Al(NH3)2F3 (C2/m) by r2SCAN+rVV10 shifted to the HSE06 gap → refractive index at 589 nm (at 61° from c) 1.45, refractive index at 589 nm (along b) 1.47, refractive index at 589 nm (at 18° from a) 1.47
Na2Hf(PO4)2 (P-3) by r2SCAN shifted to the HSE06 gap → refractive index at 589 nm (across c) 1.61, refractive index at 589 nm (along c) 1.62
LaAsP4 (P2_1/m) by r2SCAN shifted to the HSE06 gap → refractive index at 589 nm (along c) 3.47, refractive index at 589 nm (perpendicular to the bc plane) 3.84, refractive index at 589 nm (along b) 3.86
Rb3VO3Se (R3c) by r2SCAN+rVV10 shifted to the HSE06 gap → refractive index at 589 nm (across c) 1.84, refractive index at 589 nm (along c) 1.94
Ni3(PO4)(P2O7) (P2_1/c) by r2SCAN+U shifted to the HSE06 gap → refractive index at 589 nm (along b) 1.20, refractive index at 589 nm (nearly perpendicular to the bc plane) 1.54, refractive index at 589 nm (at 5° from c) 1.72
Mg2(BO3)F (Pnma) by r2SCAN shifted to the HSE06 gap → refractive index at 589 nm (along a) 1.59, refractive index at 589 nm (along b) 1.55, refractive index at 589 nm (along c) 1.59
BaErCuS3 (Cmcm) by r2SCAN shifted to the HSE06 gap → refractive index at 589 nm (along a) 2.57, refractive index at 589 nm (along b) 2.49, refractive index at 589 nm (along c) 2.56
C15H11AsOS2 (Cc) by r2SCAN+rVV10 shifted to the HSE06 gap → refractive index at 589 nm (along b) 1.88, refractive index at 589 nm (at 10° from a) 2.04, refractive index at 589 nm (at 21° from c) 2.12
SnGeSiO6 (P312) by r2SCAN shifted to the HSE06 gap → refractive index at 589 nm (across c) 1.92, refractive index at 589 nm (along c) 1.89
C17H17BrO3 (P-1) by r2SCAN+rVV10 shifted to the HSE06 gap → refractive index at 589 nm (at 35° from b) 1.60, refractive index at 589 nm (at 43° from c) 1.77, refractive index at 589 nm (at 48° from a) 1.85
YCuSe2 (Pnma) by r2SCAN shifted to the HSE06 gap → refractive index at 589 nm (along a) 2.91, refractive index at 589 nm (along b) 3.12, refractive index at 589 nm (along c) 3.15
CsNpVCl6 (P312) by r2SCAN+U+rVV10 shifted to the HSE06 gap → refractive index at 589 nm (across c) 1.68, refractive index at 589 nm (along c) 1.64